Computed values

Crystal  Space group  Theory  Result  measured
Pa2PbTe  #225  r²SCAN+rVV10  cell volume per atom 27.5 Å³ per atom  -
Nb2S3  #58  r²SCAN+rVV10  density 5.18 g/cm3; cohesive energy 5.91 eV/atom; density of states at the Fermi energy 0.102 per eV per atom  Nb2S3 (phase not stated): density = 6 g/cm³ (x-ray)
ZnNbF6  #4  DFT-r2SCAN  heat of formation -2.95 eV/atom  -
Sc2Mn5  #1  DFT-r2SCAN  heat of formation -0.11 eV/atom  -